At the MVS level, a lithium-for-aluminum substitution in Pt2CuAl [No. 123] (12.5% Li doping) shows a density of states within about 0.4 eV of the Fermi energy of 0.231 states/eV per atom.